Calculated properties

Task: estimate the binary-encounter-Bethe (BEB) theory on Hartree-Fock orbitals with an ωB97M-V threshold result for gaseous SiHI2 (name: diiodosilyl radical) (remark: not checked against measurements).
Answer: maximum total electron-impact ionization cross section 14.1 Å² and peak position of the electron-impact ionization cross section 54 eV

Task: estimate the rev-vdW-DF2 result for Ir(cod)Cp adsorbed on Ir(211) (cod: 1,5-cyclooctadiene) (remark: this method missed its lab check).
Answer: formation energy (against Ir(cod)Cp(g)) -2.19 eV and formation energy E_f with respect to solid iridium and gaseous CH4 and H2 12.15 eV

Task: estimate the r2SCAN ΔSCF result for an O atom (bonded to 2 Al at 1.78 to 1.80 Å and 1 Ti at 2.03 Å; 3.0 Å from the defect's centre; 2.1 Å into the amorphous Al2O3 from the electrode's outer plane) at an N vacancy (in the electrode's outer plane) in a stack of TiN(001)–amorphous Al2O3–TiN(001) junction with O added at an areal density of 5.2 nm⁻² (remark: atoms' shifts narrowly missed their lab check; one small model of the interface; the stack has a lower, rebuilt form; includes a wider rearrangement of the stack; atoms move off their sites; the shift's zero is unsure by a few tenths of an eV).
Answer: EB(O 1s) − ⟨EB⟩(O 1s in defect-free amorphous Al2O3, 3–5.5 Å from the metal) 0.40 eV

Task: estimate the r2SCAN + Boltzmann transport with a constant mean free path result for YRuB2 in Pnma (r2SCAN structure, axes b < a < c) (remark: this method missed its lab check).
Answer: ordinary RH at 295 K (H ∥ a, low-field limit, negative if electron-like) 3.11 ×10⁻¹⁰ m³/C, ordinary Hall coefficient for B ∥ b and ωcτ ≪ 1 at 295 K (RH < 0 for electrons) 6.26 ×10⁻¹⁰ m³/C, ordinary part of the weak-field Hall coefficient at 295 K for H//c (RH < 0 if electron-like) 3.43 ×10⁻¹⁰ m³/C and ordinary Hall coefficient R0 in the weak-field limit at 295 K, averaged over directions (negative for electron-like carriers) 4.27 ×10⁻¹⁰ m³/C

Q: What does HSEsol give for Zn_{Si} in disilicon dinitride oxide in Cmc2_1 (global-minimum configuration found for each charge state) (remark: the supercell may bias an open shell's anisotropy; not checked against measurements)?
A: The lowest principal elastic dipole moment at charge 0 (positive sign: defect expands the lattice) is 3.3 eV, the middle principal value of the elastic dipole tensor Pij at q = 0 (positive = expands the crystal) is 9.4 eV and the P1 in the 0 charge state (elastic dipole principal values ordered P1 ≥ P2 ≥ P3, positive for dilatation of the crystal) is 10.2 eV.

Task: estimate the r2SCAN+rVV10 result for a Ta atom (in C8H24N4Ta; bonded to 4 N, and to O of the surface) of the adsorbed product of the step O-H* + Ta(NMe2)5 → O-Ta(NMe2)4* + HNMe2 on α-cristobalite SiO2(101) surface with 4.9 single silanol groups per nm² (coverage 0.61 × 10¹⁴ cm⁻²) (remark: the product may have lower forms).
Answer: smallest bonded Ta–N distance 1.95 Å, longest Ta–N bond length 2.07 Å, adsorbate–substrate bond distance d(Ta–O) 2.02 Å and Δz above the uppermost heavy atom of the adsorbate-free surface 2.0 Å

Task: estimate the PBEsol ΔSCF on r2SCAN+rVV10 geometries result for a surface Ru atom (bonded to H, 6 Al and 4 Ru, and to C and Ru of the adsorbate; 0.1 Å above the adsorbate-free surface's top heavy atom) beside intact adsorbed Ru(EtCp)2 on pristine RuAl(110) (coverage 1.00 × 10¹⁴ cm⁻²) (remark: its lab check passed, but had no case like this; partly dissociated, with a bond stretched by over 18%; at best metastable, as a reacted form is lower).
Answer: Ru 3d5/2 chemical shift referenced to the substrate's own Ru 3d5/2 line 0.29 eV

Task: estimate the transition-state theory on r2SCAN+rVV10 result for the reaction O-H* + Hf(MeCp)2Me(OMe) → O-Hf(MeCp)2(OMe)* + CH4 (Hf(MeCp)2Me(OMe) = methoxo(methyl)bis(methylcyclopentadienyl)hafnium) at a full inhibitor layer of (dimethylamino)trimethylsilane (bound by SiMe3(NMe2) + H* → SiC3H9* + C2H7N; 2.5 per nm²) on a-HfO2 with an OH site density of 6.7 sites/nm² (1.19 nm² supercell, gas pressure 10 Pa) (remark: not checked against measurements; a spectator ligand has slipped on or left its metal; one patch of a glass that a learned potential made; with estimated vibrations).
Answer: lg(A/s⁻¹) for the forward reaction of the adsorbed reactant, T = 250 °C 10.1 and lg(k/s⁻¹) for the reaction starting from the adsorbed state, 250 °C -15.2

Task: estimate the ωB97M-V//ωB97X-D3(BJ) result for gaseous BMe2(PH3) (name: dimethyl(phosphine)boron).
Answer: cation energy change on optimisation from the neutral molecule's geometry -0.49 eV

Q: What does DFT-r2SCAN give for an O atom (bonded to 2 Ga and 1 Zn; 2.78 Å from the defect) at an O vacancy holding one H (charge +1; as H on metal; the missing O was bonded to 2 Ga and 1 Zn; nearest metals Ga at 1.8 Å, Zn at 2.0 Å, Ga at 2.8 Å, Zn at 3.2 Å and In at 3.3 Å) in amorphous InGaZnO4 (remark: such values missed their lab check; a learned potential made the glass)?
A: The ¹⁷O quadrupolar coupling constant C_Q is 5.04 MHz and the asymmetry ηQ of the quadrupole coupling tensor is 0.65.

Q: What does ωB97M-V//ωB97X-D3(BJ) give for the gas-phase dissociation NiCpF⁺ → NiF⁺ + Cp (remark: not checked against measurements; spin-contaminated)?
A: The dissociation energy (T = 0 K) is 4.04 eV.

Task: estimate the ωB97X-D3(BJ) result for gaseous ZrF3(NMe2)⁻ (doublet, anion of: (dimethylamido)trifluorozirconium).
Answer: Zr–F distance (center to ligand) 1.997 Å, Zr–N interatomic distance 2.115 Å, F-Zr-F bond angle (min.) 95 degrees, largest fluorine–zirconium–fluorine bond angle 158 degrees, F-Zr-N bond angle (min.) 92 degrees and maximum F-Zr-N angle 142 degrees

Q: What does DFT-HSE06 give for a Ta vacancy in a stack of monoclinic HfO2(001) between TaC(001) electrodes (electrode surface layer at interface 1, local coordination 5×C + 1×O, areal concentration 7.5×10¹³ cm⁻²) (remark: one site in one model; only its sign was checked against measurements)?
A: The shift in electron barrier height (positive if the EWF increases) is 0.17 eV.

Q: What does harmonic transition-state theory on RPBE//rev-vdW-DF2 give for SiHI2(a) → SiHI(a) + I(a) on the Cu(111) facet (remark: no saddle, as the path falls straight to the products; a reactant or product has no intact minimum)?
A: The 300 °C reverse rate constant per site at unit coverages, log10(k/s⁻¹) is 9.5.

Task: estimate the RPBE result for interstitial N at the coincidence interface of tetragonal WSi2(110) with N-terminated TiN(111) (one solute per 0.71 nm² of interface, lattice-matched at 4:9 surface cells with a 0.2° twist, mismatch strain of 1.2% and 0.4% taken up by TiN) (remark: the same calculation in r2SCAN missed its lab check; an idealized interface, with no sites tried inside the TiN; the fracture surfaces are metastable).
Answer: Rice-Wang strengthening energy per solute atom (positive = strengthening, negative = embrittling), solute remaining on the WSi2 surface -0.65 eV

Task: estimate the HSE06 on r2SCAN+rVV10 geometries result for Y,Ga-codoped polar orthorhombic (Pca2_1) ZrO2 with Y on 6.25% and Ga on 6.25% of the cation sites and compensating vacancies on 3.12% of the O sites (zero stress, one Zr28Y2Ga2O62 SQS supercell, best unconstrained minimum-energy path found for switching 32 f.u.) (remark: not checked against measurements).
Answer: polarization switching barrier 66.4 meV per formula unit